First-principles data

bare Ge(100) in the p(2×2) buckled-dimer reconstruction, reaction Si2H6 → SiH3* + SiH3*, 1.28 nm² cell, gas at 10 Pa by transition-state theory on optB88-vdW//r²SCAN+rVV10 (remark: r2SCAN+rVV10 missed its lab check on sticking probabilities; a higher saddle may lie on the way; a lower path may exist; an unconfirmed saddle; with estimated vibrations) → log k (base 10, k in s⁻¹) for the surface reaction from the adsorbed state at 250 °C 3.1
clean Pt(111), tetrakis(dimethylamido)hafnium adsorbed on a full inhibitor layer of butanal (bound by butanal → C4H7O* + ½ H2; 5.4 per nm²), less one molecule per cell,, 1.67 nm² cell by rev-vdW-DF2//r²SCAN+rVV10 (remark: not checked against measurements; the reference layer relaxed to a lower form) → ΔE_ads for the molecularly adsorbed state (negative = stable) -0.54 eV
clean TiN(100) surface, reaction Mo(CO)6 → Mo(CO)5* + CO* at a full inhibitor layer of butanethiol (bound by BuSH → C4H9S* + ½ H2; 5.6 per nm²), 1.78 nm² cell by optB88-vdW//r²SCAN+rVV10 (remark: not checked against measurements; from a constrained structure, not a true saddle; the reference layer relaxed to a lower form) → transition-state level, with the zero of energy at the separated reactants 4.73 eV, transition-state energy difference between the inhibited and uninhibited surfaces (inhibited − uninhibited, each at its best site) 5.55 eV
bare WC(0001), ending in W, reaction Ru(dmbd)(CO)3 → Ru(dmbd)(CO)2* + CO* (Ru(dmbd)(CO)3 = tricarbonyl(2,3-dimethylbutadiene)ruthenium), 0.88 nm² cell, gas at 10 Pa by transition-state theory on r²SCAN+rVV10 (remark: this method missed its lab check on sticking probabilities; a lower path may exist; other bonds change too) → log10 of the pre-exponential factor for the reaction from the adsorbed state in s⁻¹ at 250 °C 13.2, log k (base 10, k in s⁻¹) for the surface reaction from the adsorbed state at 250 °C 5.3
a-Si3N4 with an areal density of 4.3 per nm² for NH2 and 4.3 per nm² for NH, tris(acetylacetonato)iridium adsorbed, 2.33 nm² cell by transition-state theory on rev-vdW-DF2//r²SCAN+rVV10 (remark: not checked against measurements; one patch of a glass that a learned potential made; the slab has a lower form) → Arrhenius activation energy for molecular desorption (250 °C) 0.78 eV, log10 of the first-order rate constant for molecular desorption in s⁻¹ at 150 °C 9.9, log10 of the first-order rate constant for molecular desorption in s⁻¹ at 250 °C 11.7, log10 of the first-order rate constant for molecular desorption in s⁻¹ at 350 °C 12.9
non-crystalline HfO2 with 6.7 surface OH groups per square nanometer, reaction Hf(NMe2)4 → HfC8H24N4(H)* (in which the surface's O-H bond parts, with what it took from the surface in brackets; Hf(NMe2)4 = tetrakis(dimethylamido)hafnium) at a full inhibitor layer of p-toluidine (bound by toluidine + OH* → C7H8N* + H2O; 4.2 per nm²), 1.19 nm² cell by optB88-vdW//r²SCAN+rVV10 (remark: not checked against measurements; a higher saddle may lie on the way; one patch of a glass that a learned potential made) → transition-state level, with the zero of energy at the separated reactants 2.14 eV, transition-state energy relative to the adsorbed state 3.06 eV
clean Ru(0001), reaction Ru(tmm)(CO)3 → Ru(tmm)(CO)2* + CO* (Ru(tmm)(CO)3 = tricarbonyl(trimethylenemethane)ruthenium) at a full inhibitor layer of 1,3-diisopropylimidazol-2-ylidene (bound by IiPr → C9H15N2* + ½ H2; 1.9 per nm²), 1.57 nm² cell, gas at 10 Pa by transition-state theory on rev-vdW-DF2//r²SCAN+rVV10 (remark: not checked against measurements; a higher saddle may lie on the way; a spectator ligand has slipped on or left its metal; from a constrained structure, not a true saddle; the inhibitors move aside, over an unknown barrier; with estimated vibrations) → log k (base 10, k in s⁻¹) for the surface reaction from the adsorbed state at 250 °C -4.6
Cu2O(100) with 5.6 bridging OH per nm² (a model of copper's native oxide), carrying the product of CoCp(CO)2 → C7H4CoO2* + H* (by C-H scission), H2 adsorbed, 1.43 nm² cell by transition-state theory on HSE06-D3(BJ)//r²SCAN+rVV10 (remark: not checked against measurements; the precursor's own reaction is doubtful) → log10 of the first-order rate constant for molecular desorption in s⁻¹ at 150 °C 12.7, log10 of the first-order rate constant for molecular desorption in s⁻¹ at 250 °C 12.8, log10 of the first-order rate constant for molecular desorption in s⁻¹ at 350 °C 12.9, log10 of the first-order rate constant for molecular desorption in s⁻¹ at 450 °C 12.9
wurtzite ZnO(0001) surface hydroxylated with 5.6 OH/nm² at bridging sites, reaction Ru(tmm)(CO)3 → Ru(tmm)(CO)2* + CO (Ru(tmm)(CO)3 = tricarbonyl(trimethylenemethane)ruthenium) at a full inhibitor layer of (dimethylamino)trimethylsilane (bound by SiMe3(NMe2) + H* → SiC3H9* + C2H7N; 2.8 per nm²), 1.44 nm² cell, gas at 10 Pa by transition-state theory on rev-vdW-DF2//r²SCAN+rVV10 (remark: not checked against measurements; a structure isn't fully relaxed; from a constrained structure, not a true saddle; the polar slab has an unscreened field; with estimated vibrations) → log k (base 10, k in s⁻¹) for the surface reaction from the adsorbed state at 250 °C -22.6
clean W(110), reaction C2H5S* + H2 → EtSH + H* at a full inhibitor layer of ethanethiol (bound by EtSH → C2H5S* + ½ H2; 6.1 per nm²), 1.48 nm² cell, gas at 10 Pa by transition-state theory on r²SCAN+rVV10 (remark: this method missed its lab check on layers' densities and losses; a higher saddle may lie on the way; an unconfirmed saddle; the loss may only thin the layer; the saddle covers only an earlier part of the step) → base-10 logarithm of the per-site net rate in s⁻¹ at 150 °C, assuming no competing reactions -10.7, base-10 logarithm of the per-site net rate in s⁻¹ at 250 °C, assuming no competing reactions -7.3, base-10 logarithm of the per-site net rate in s⁻¹ at 350 °C, assuming no competing reactions -5.1, base-10 logarithm of the per-site net rate in s⁻¹ at 450 °C, assuming no competing reactions -3.5
clean Cu(100), reaction HfCl4 → HfCl3* + Cl* at a full inhibitor layer of butanethiol (bound by BuSH → C4H9S* + ½ H2; 5.9 per nm²), 1.01 nm² cell, gas at 10 Pa by transition-state theory on r²SCAN+rVV10 (remark: not checked against measurements; an inhibitor lifts off the surface, over an unknown barrier; includes a rearrangement of the surface; the inhibitors move aside, over an unknown barrier; with estimated vibrations) → log10 of the pre-exponential factor for the reaction from the adsorbed state in s⁻¹ at 250 °C 12.9, log k (base 10, k in s⁻¹) for the surface reaction from the adsorbed state at 250 °C -3.5
clean Mo(110), reaction [C7H15F3NSi]* + MoCl5 → Cl* + [C7H15F3NSi]MoCl4* at a full inhibitor layer of (dimethylamino)dimethyl(3,3,3-trifluoropropyl)silane (bound by SiMe2(C2H4CF3)(NMe2) → SiC7H15NF3* + ½ H2; 2.0 per nm²), 1.54 nm² cell, gas at 10 Pa by transition-state theory on optB88-vdW//r²SCAN+rVV10 (remark: not checked against measurements; from a constrained structure, not a true saddle; the adsorbed precursor is ionized, so this holds only at about one per cell; the top may be a constrained point on the way into the layer; with estimated vibrations) → base-10 logarithm of the per-site net rate in s⁻¹ at 250 °C, assuming no competing reactions 4.1, base-10 logarithm of the per-site net rate in s⁻¹ at 400 °C, assuming no competing reactions 4.1, base-10 logarithm of the per-site net rate in s⁻¹ at 550 °C, assuming no competing reactions 4.0
non-crystalline SiO2 with 4.1 surface OH groups per square nanometer, reaction O-H* + Mo(MeCp)(CO)2(NO) → O-Mo(CO)2(NO)* + MeCpH (Mo(MeCp)(CO)2(NO) = dicarbonyl(methylcyclopentadienyl)(nitrosyl)molybdenum) at a full inhibitor layer of acetic acid (bound by AcOH + OH* → C2H3O2* + H2O; 3.4 per nm²), less one molecule per cell,, 1.45 nm² cell by optB88-vdW//r²SCAN+rVV10 (remark: not checked against measurements; a higher saddle may lie on the way; an unconfirmed saddle; one patch of a glass that a learned potential made; the slab has a lower form) → transition-state level, with the zero of energy at the separated reactants 0.61 eV, transition-state energy relative to the adsorbed state 1.55 eV, transition-state energy difference between the inhibited and uninhibited surfaces (inhibited − uninhibited, each at its best site) 0.18 eV
Co native oxide surface model: wurtzite CoO(0001), 5.7 OH/nm², all bridging, reaction O-H* + HfCp2Me2 → O-Hf(C5H5)Me2* + CpH (HfCp2Me2 = bis(cyclopentadienyl)dimethylhafnium), 1.40 nm² cell by optB88-vdW//r²SCAN+rVV10 (remark: not checked against measurements; this method nearly closes the oxide's gap) → reaction energy from the separated reactants to the adsorbed products -1.31 eV, overall reaction energy, separated reactants to separated products -0.80 eV, energy required to desorb the gaseous product 0.51 eV
Si(100)-(2×1) with two Cl per dimer, one on each dimer atom, tetrakis(ethylmethylamido)hafnium adsorbed, 1.18 nm² cell, gas at 10 Pa by transition-state theory on HSE06-D3(BJ)//r²SCAN+rVV10 (remark: not checked against measurements; an electron probably moves on adsorption; crowded by its periodic images) → log10 θeq of the intact molecule at 250 °C, neglecting reactions -8.4
clean Co(0001), reaction Ru(EtCp)2 → Ru(EtCp)* + EtCp* (Ru(EtCp)2 = bis(ethylcyclopentadienyl)ruthenium) at a full inhibitor layer of trimethoxy(propyl)silane (bound by Si(nPr)(OMe)3 → SiC6H15O3* + ½ H2; 1.4 per nm²), 1.47 nm² cell, gas at 10 Pa by transition-state theory on r²SCAN+rVV10 (remark: not checked against measurements; from a constrained structure, not a true saddle; the product can fall back, so it assumes a further step that takes 1 s; with estimated vibrations) → base-10 logarithm of the per-site net rate in s⁻¹ at 150 °C, assuming no competing reactions -2.6, base-10 logarithm of the per-site net rate in s⁻¹ at 250 °C, assuming no competing reactions -4.4, base-10 logarithm of the per-site net rate in s⁻¹ at 350 °C, assuming no competing reactions -5.8
native oxide of tungsten, modeled as amorphous WO3 with 4.1 OH per nm², reaction O-H* + Ru(tmm)(CO)3 → O-Ru(CO)3(tmm·H)* (Ru(tmm)(CO)3 = tricarbonyl(trimethylenemethane)ruthenium) at a full inhibitor layer of 3-hexyne (bound by hexyne + H* → C6H11*; 2.7 per nm²), less one molecule per cell,, 1.46 nm² cell, gas at 10 Pa by transition-state theory on r²SCAN+rVV10 (remark: not checked against measurements; one patch of a glass that a learned potential made; the product can fall back, so it assumes a further step that takes 1 s; with estimated vibrations) → base-10 logarithm of the per-site net rate in s⁻¹ at 150 °C, assuming no competing reactions -13.2, base-10 logarithm of the per-site net rate in s⁻¹ at 250 °C, assuming no competing reactions -13.3, base-10 logarithm of the per-site net rate in s⁻¹ at 350 °C, assuming no competing reactions -13.4
bare C54-TiSi2(001), reaction Hf(MeCp)2Me(OMe) → Hf(MeCp)2Me* + OMe* (Hf(MeCp)2Me(OMe) = methoxo(methyl)bis(methylcyclopentadienyl)hafnium), 1.57 nm² cell by RPBE//r²SCAN+rVV10 (remark: r2SCAN+rVV10 missed its lab check on barriers; a lower, reacted state exists; the saddle may be that of another motion; the slab has a lower form) → transition-state energy relative to the adsorbed state 0.50 eV
amorphous MoO3 with 4.1 OH/nm² (model of the native oxide on Mo), bis(cyclopentadienyl)ruthenium adsorbed, 1.46 nm² cell by transition-state theory on rev-vdW-DF2//r²SCAN+rVV10 (remark: not checked against measurements; a structure isn't fully relaxed; an electron probably moves on adsorption; one patch of a glass that a learned potential made; the adsorbed molecule is an ion) → Arrhenius activation energy for molecular desorption (250 °C) 0.73 eV, log10 of the first-order rate constant for molecular desorption in s⁻¹ at 150 °C 7.2, log10 of the first-order rate constant for molecular desorption in s⁻¹ at 250 °C 8.8, log10 of the first-order rate constant for molecular desorption in s⁻¹ at 350 °C 9.9, log10 of the first-order rate constant for molecular desorption in s⁻¹ at 450 °C 10.7
4H-SiC(0001) with 1 ML of H (one atop each surface Si), reaction Si-H* + Mo(PhEt)2 → Si-Mo(PhEt)(PhEt·H)* (Mo(PhEt)2 = bis(ethylbenzene)molybdenum), 0.98 nm² cell, gas at 10 Pa by transition-state theory on optB88-vdW//r²SCAN+rVV10 (remark: r2SCAN+rVV10 missed its lab check on sticking probabilities; a higher saddle may lie on the way; a lower path may exist; a structure isn't fully relaxed; crowded by its periodic images; on the hexagonally stacked one of this polytype's two terraces; other bonds change too; the product can fall back, so it assumes a further step that takes 1 s; with estimated vibrations) → base-10 logarithm of the per-site net rate in s⁻¹ at 150 °C, assuming no competing reactions -37.5, base-10 logarithm of the per-site net rate in s⁻¹ at 250 °C, assuming no competing reactions -33.0, base-10 logarithm of the per-site net rate in s⁻¹ at 350 °C, assuming no competing reactions -29.9, base-10 logarithm of the per-site net rate in s⁻¹ at 450 °C, assuming no competing reactions -27.7
bare cubic TaN(100), distorted, reaction C2H3O2* → C2H3O* + O* at a full inhibitor layer of acetic acid (bound by AcOH → C2H3O2* + ½ H2; 5.2 per nm²), 1.54 nm² cell by r²SCAN+rVV10 (remark: this method missed its lab check on layers' densities and losses; a structure isn't fully relaxed; the ideal slab's distortion is peculiar to this cell) → Ea 2.24 eV
amorphous InGaZnO4 with 6.9 OH per nm², reaction MoF6 → MoF5* + F* (with one of the surface's O pulled off it and onto the Mo), 1.16 nm² cell by HSE06-D3(BJ)//r²SCAN+rVV10 (remark: r2SCAN+rVV10 missed its lab check on barriers; a lower, reacted state exists; an approximate top, which may be no true saddle; includes a rearrangement of the surface; one patch of a glass that a learned potential made; other bonds change too; the saddle covers only part of the step; the saddle may be that of another motion; the slab has a lower form) → transition-state energy relative to the adsorbed state -0.13 eV